Calculated properties

lutecium (Lu) in No. 194, +1.5% uniaxial strain along [11-20]; vdW-DF2 (remark: without LO-TO splitting); highest Γ-point phonon frequency: 117 cm-1
Pd2Cu3In2 in C2/m; MACE-MPA-0 (machine-learned potential) (remark: without LO-TO splitting); highest Γ-point phonon frequency: 181 cm-1
MoTa₂Se₄Te₂ in No. 156; rVV10 (remark: without LO-TO splitting); highest Γ-point phonon frequency: 274 cm-1
GaAgMg₂Te₃Se in No. 8; DFT (PBEsol) (remark: without LO-TO splitting); highest Γ-point phonon frequency: 276 cm-1
GaSnBi in I4mm; PET-OMAD-S (machine-learned potential) (remark: without LO-TO splitting); highest Γ-point phonon frequency: 118 cm-1
CdHg2Zn2Se5 in R3m; Stillinger-Weber (force field) (remark: without LO-TO splitting); highest Γ-point phonon frequency: 319 cm-1
AuZrMg₂ in No. 139; PET-OMat-S (machine-learned potential) (remark: without LO-TO splitting); highest Γ-point phonon frequency: 265 cm-1
RbBrCl₂ in No. 166; DFT (PBEsol) (remark: without LO-TO splitting); highest Γ-point phonon frequency: 276 cm-1
Pd₇Rh in No. 225; MACE-MPA-0 (machine-learned potential) (remark: without LO-TO splitting); highest Γ-point phonon frequency: 210 cm-1
CdHg₂STe₂ in No. 119; DFT (r2SCAN) (remark: without LO-TO splitting); highest Γ-point phonon frequency: 214 cm-1
AlIn₂Sb₃ in No. 44; AM05 (remark: without LO-TO splitting); highest Γ-point phonon frequency: 305 cm-1
Ta₂HfBaO₈ in No. 164; CHGNet 0.3.0 (machine-learned potential) (remark: without LO-TO splitting); highest Γ-point phonon frequency: 899 cm-1